Calculated properties

compound	functional	remark	result
ZrNi2Ga/AlN(0001) stack	r2SCAN	-	interface energy 1.72 J/m²
P63/mmc Zr(0001) on Pm-3m NdB6(111)	r²SCAN+rVV10	-	work of separation 3.09 J/m²; shortest distance across 2.33 Å; contact potential 0.28 eV
NbC on AlN(0001)	r2SCAN	-	interface energy 1.39 J/m²
FeGe on ZnO(0001)	r²SCAN with HSE06 band edges	this method failed its lab check	electron barrier 0.23 eV; hole barrier 2.27 eV
TaTe2/Ge(111) stack	r2SCAN	-	interface energy 0.60 J/m²
film of cubic TaC(100) on HfO2(010) (Pbca)	r²SCAN+rVV10 with HSE06 band edges	this method failed a lab check: a barrier's change between two metals on one substrate	electron barrier 2.59 eV; hole barrier 3.42 eV
R-3 CrI3(0001) on P41212 SiO2(001)	r²SCAN+rVV10 with HSE06 band edges	-	valence offset (film less substrate) 3.92 eV; conduction offset (film less substrate) -2.16 eV
cubic CaO(100) covered by face-centered cubic Rh(100)	r²SCAN+rVV10	this method failed a lab check: work of separation	work of separation 1.16 J/m²